{"formula": "cubic Pd3Sn(110) on a monoclinic BaTi2O5(10-1) substrate", "xc": "r2SCAN+rVV10", "shortest distance across [Å]": 2.09, "interface dipole [eV]": 0.69}
{"formula": "SnSe2 monolayer in contact with PdTe2", "xc": "r2SCAN+rVV10", "unrelaxed work of separation [J/m²]": 0.282, "spacing [Å]": 3.315, "work function of the contact [eV]": 4.798, "change of vacuum level on adding the sheet [eV]": 0.465}